We ran HSE06 + SOC on SrBiS₂F [P4/nmm, no. 129] and found that its thermoelectric power of the undoped crystal parallel to the a axis at 300 K is -282 uV/K.
When Sr2Bi3 [Pnna] is calculated with HSE06 + SOC, the intrinsic S at 300 K is -7 uV/K.
We ran r2SCAN + SOC on BaLaAuTe₂Se [Cmcm, no. 63] (remark: The undoped crystal's own electrons and holes change the coefficient by 10 μV/K or more up to 10¹⁸ per cm³ at 900 K, and the second set's often at heavier doping and lower temperature too. Those values hang on the gap, and on giving electrons and holes the same relaxation time. r2SCAN usually makes a gap too narrow. HSE06 gives these bands a gap of 1.31 eV) and found that its thermoelectric power of the undoped crystal parallel to the a axis at 600 K is -20 uV/K.
We ran HSE06 + SOC on Ba₃Mg₂Cu₂Sb₄ [P3̄m1, no. 164] and found that its Seebeck tensor component Scc at 300 K without doping is 24 uV/K.
When TiNb₂O₇ [Cm, no. 8] is calculated with r2SCAN + SOC (remark: The holes are so heavy that they may hop rather than move in bands, which the calculation assumes), the intrinsic S at 900 K is -800 uV/K.
We ran r2SCAN + SOC on C6H2KN3O7 [P21/m] and found that its intrinsic thermopower along the most conductive direction at 900 K is 921 uV/K and its intrinsic S at T = 900 K along the principal axis with the smallest σ is -806 uV/K.
We ran HSE06 + SOC on BPSe₄ [I4̄, no. 82] and found that its intrinsic S at 900 K is 198 uV/K.
We ran r2SCAN + SOC on Sr8Cu3In4N5 [Immm] (remark: The undoped crystal's own electrons and holes change the coefficient by 10 μV/K or more up to 10²⁰ per cm³ at 300 K, up to 10²¹ at 600 K and up to 10²¹ at 900 K, and the second set's often at heavier doping and lower temperature too. Those values, of which some even have their sign reversed, hang on the overlap, and on giving electrons and holes the same relaxation time. r2SCAN can close a real gap) and found that its intrinsic S at 300 K is -10 uV/K, its intrinsic S at 600 K is -4 uV/K and its intrinsic S at 900 K is 8 uV/K.
When K₄P₃ [Cmcm, no. 63] is calculated with r2SCAN + SOC (remark: The undoped crystal's own electrons and holes change the coefficient by 10 μV/K or more up to 10²¹ per cm³ at 300 K, up to 10²¹ at 600 K and up to 10²¹ at 900 K, and the second set's often at heavier doping and lower temperature too. Those values, of which some even have their sign reversed, hang on the overlap, and on giving electrons and holes the same relaxation time. r2SCAN can close a real gap. HSE06 gives these bands no gap), the intrinsic S at 300 K is 2 uV/K and the intrinsic S at 600 K is 3 uV/K.
We ran HSE06 + SOC on Tl6TeO12 [R-3] (remark: The holes are so heavy that they may hop rather than move in bands, which the calculation assumes) and found that its thermoelectric power of the undoped crystal parallel to the a axis at 600 K is -604 uV/K, its thermoelectric power of the undoped crystal parallel to the a axis at 900 K is -391 uV/K, its Seebeck tensor component Scc at 600 K without doping is -598 uV/K and its Seebeck tensor component Scc at 900 K without doping is -387 uV/K.
When MoSeS [P-6m2] is calculated with r2SCAN + SOC (remark: The undoped crystal's own electrons and holes change the coefficient by 10 μV/K or more up to 10¹⁸ per cm³ at 600 K and up to 10¹⁹ at 900 K, and the second set's often at heavier doping and lower temperature too. Those values hang on the gap, and on giving electrons and holes the same relaxation time. r2SCAN usually makes a gap too narrow. HSE06 gives these bands a gap of 0.97 eV), the thermoelectric power of the undoped crystal parallel to the a axis at 300 K is -383 uV/K and the Seebeck tensor component Scc at 300 K without doping is 1235 uV/K.
We ran r2SCAN + SOC on BaAgSF [P4/nmm, no. 129] and found that its thermoelectric power of the undoped crystal parallel to the a axis at 900 K is -343 uV/K and its Seebeck tensor component Scc at 900 K without doping is -1118 uV/K.
We ran r2SCAN + SOC on TiP-type HfP (remark: The undoped crystal's own electrons and holes change the coefficient by 10 μV/K or more up to 10²¹ per cm³ at 300 K, up to 10²¹ at 600 K and up to 10²¹ at 900 K, and the second set's often at heavier doping and lower temperature too. Those values, of which some even have their sign reversed, hang on the overlap, and on giving electrons and holes the same relaxation time. r2SCAN can close a real gap) and found that its intrinsic S at 300 K is -15 uV/K.
We ran r2SCAN + SOC on hexagonal Ge₂Sb₂Te₅ (remark: The undoped crystal's own electrons and holes change the coefficient by 10 μV/K or more up to 10¹⁸ per cm³ at 300 K, up to 10¹⁹ at 600 K and up to 10²⁰ at 900 K, and the second set's often at heavier doping and lower temperature too. Those values hang on the gap, and on giving electrons and holes the same relaxation time. r2SCAN usually makes a gap too narrow. HSE06 gives these bands a gap of 0.25 eV) and found that its thermoelectric power of the undoped crystal parallel to the a axis at 600 K is 71 uV/K, its thermoelectric power of the undoped crystal parallel to the a axis at 900 K is 42 uV/K and its Seebeck tensor component Scc at 900 K without doping is 170 uV/K.
When InS [R3m] is calculated with r2SCAN + SOC, the intrinsic S at 600 K is -418 uV/K.
When InGeSe [R3̄m, no. 166] is calculated with HSE06 + SOC, the Seebeck tensor component Scc at 600 K without doping is 28 uV/K.
When SrLaTa₂O₃N₃ [P1, no. 1] is calculated with HSE06 + SOC, the intrinsic thermopower along the most conductive direction at 900 K is -449 uV/K, the zero-doping Seebeck coefficient at 900 K in the second most conductive principal direction is -1161 uV/K and the intrinsic S at T = 900 K along the principal axis with the smallest σ is 578 uV/K.
When TiFeCoAl [F4̄3m, no. 216] is calculated with HSE06 + SOC, the intrinsic S at 900 K is 208 uV/K.
When Ba2YGeS5 [Cmc21] is calculated with r2SCAN + SOC (remark: The undoped crystal's own electrons and holes change the coefficient by 10 μV/K or more up to 10²¹ per cm³ at 300 K, up to 10²¹ at 600 K and up to 10²¹ at 900 K, and the second set's often at heavier doping and lower temperature too. Those values, of which some even have their sign reversed, hang on the overlap, and on giving electrons and holes the same relaxation time. r2SCAN can close a real gap), the Seebeck tensor component Scc at 300 K without doping is 9 uV/K, the Seebeck tensor component Scc at 600 K without doping is 19 uV/K and the Seebeck tensor component Scc at 900 K without doping is 26 uV/K.
We ran HSE06 + SOC on NaCuZrS₃ [Cmcm, no. 63] and found that its thermoelectric power of the undoped crystal parallel to the a axis at 600 K is -69 uV/K, its Seebeck coefficient Sb of the undoped material at 600 K is -1138 uV/K and its Seebeck tensor component Scc at 600 K without doping is 1045 uV/K.
We ran r2SCAN + SOC on Ge₅Te₄Se [C2/m, no. 12] (remark: The undoped crystal's own electrons and holes change the coefficient by 10 μV/K or more up to 10¹⁸ per cm³ at 300 K, up to 10¹⁹ at 600 K and up to 10²⁰ at 900 K, and the second set's often at heavier doping and lower temperature too. Those values hang on the gap, and on giving electrons and holes the same relaxation time. r2SCAN usually makes a gap too narrow. HSE06 gives these bands a gap of 0.27 eV) and found that its intrinsic S at 600 K is 67 uV/K and its intrinsic S at 900 K is 41 uV/K.
When AgBSe₂ [P1̄, no. 2] is calculated with r2SCAN + SOC (remark: The undoped crystal's own electrons and holes change the coefficient by 10 μV/K or more up to 10¹⁸ per cm³ at 900 K, and the second set's often at heavier doping and lower temperature too. Those values hang on the gap, and on giving electrons and holes the same relaxation time. r2SCAN usually makes a gap too narrow. HSE06 gives these bands a gap of 1.67 eV), the zero-doping Seebeck coefficient at 600 K in the second most conductive principal direction is 93 uV/K.
When Ru2B3 [P63/mmc] is calculated with r2SCAN + SOC (remark: The undoped crystal's own electrons and holes change the coefficient by 10 μV/K or more up to 10²¹ per cm³ at 300 K, up to 10²¹ at 600 K and up to 10²¹ at 900 K, and the second set's often at heavier doping and lower temperature too. Those values hang on the overlap, and on giving electrons and holes the same relaxation time. r2SCAN can close a real gap), the thermoelectric power of the undoped crystal parallel to the a axis at 300 K is 1 uV/K, the thermoelectric power of the undoped crystal parallel to the a axis at 600 K is 2 uV/K, the thermoelectric power of the undoped crystal parallel to the a axis at 900 K is 3 uV/K and the Seebeck tensor component Scc at 300 K without doping is 5 uV/K.
When α-PbO2 [Pbcn] is calculated with HSE06 + SOC, the thermoelectric power of the undoped crystal parallel to the a axis at 300 K is -349 uV/K, the thermoelectric power of the undoped crystal parallel to the a axis at 600 K is -177 uV/K, the thermoelectric power of the undoped crystal parallel to the a axis at 900 K is -131 uV/K, the Seebeck coefficient Sb of the undoped material at 300 K is -159 uV/K, the Seebeck coefficient Sb of the undoped material at 600 K is -111 uV/K and the Seebeck coefficient Sb of the undoped material at 900 K is -105 uV/K.
When SrCaSn₂Te₄ [P2/m, no. 10] is calculated with r2SCAN + SOC, the intrinsic S at 600 K is -28 uV/K.
When K₂Pt [Fm3̄m, no. 225] is calculated with HSE06 + SOC (remark: The holes are so heavy that they may hop rather than move in bands, which the calculation assumes), the intrinsic S at 900 K is -1003 uV/K.
When Sr₄Bi₂O [P2₁/m, no. 11] is calculated with r2SCAN + SOC (remark: The undoped crystal's own electrons and holes change the coefficient by 10 μV/K or more up to 10¹⁹ per cm³ at 600 K and up to 10²⁰ at 900 K, and the second set's often at heavier doping and lower temperature too. Those values, of which some even have their sign reversed, hang on the gap, and on giving electrons and holes the same relaxation time. r2SCAN usually makes a gap too narrow. HSE06 gives these bands a gap of 0.14 eV), the intrinsic S at T = 600 K along the principal axis with the smallest σ is 8 uV/K.
We ran r2SCAN + SOC on CuAuTeSe₃ [P2₁/m, no. 11] (remark: The undoped crystal's own electrons and holes change the coefficient by 10 μV/K or more up to 10¹⁹ per cm³ at 300 K, up to 10²⁰ at 600 K and up to 10²⁰ at 900 K, and the second set's often at heavier doping and lower temperature too. Those values, of which some even have their sign reversed, hang on the gap, and on giving electrons and holes the same relaxation time. r2SCAN usually makes a gap too narrow. HSE06 gives these bands a gap of 0.37 eV) and found that its intrinsic S at 300 K is 1 uV/K.
When YZnGe [P63/mmc] is calculated with r2SCAN + SOC (remark: The undoped crystal's own electrons and holes change the coefficient by 10 μV/K or more up to 10²¹ per cm³ at 300 K, up to 10²¹ at 600 K and up to 10²¹ at 900 K, and the second set's often at heavier doping and lower temperature too. Those values, of which some even have their sign reversed, hang on the overlap, and on giving electrons and holes the same relaxation time. r2SCAN can close a real gap. HSE06 gives these bands no gap), the Seebeck tensor component Scc at 300 K without doping is 0 uV/K, the Seebeck tensor component Scc at 600 K without doping is 4 uV/K and the Seebeck tensor component Scc at 900 K without doping is 9 uV/K.
We ran HSE06 + SOC on MgIn₂Se₄ [R3̄m, no. 166] and found that its intrinsic S at 600 K is -855 uV/K.
When Ba₃SrBi₂O₉ [P3̄m1, no. 164] is calculated with HSE06 + SOC, the thermoelectric power of the undoped crystal parallel to the a axis at 900 K is -674 uV/K and the Seebeck tensor component Scc at 900 K without doping is -662 uV/K.
We ran HSE06 + SOC on Sr₂GaGeN [P2₁/m, no. 11] and found that its intrinsic S at T = 300 K along the principal axis with the smallest σ is 36 uV/K.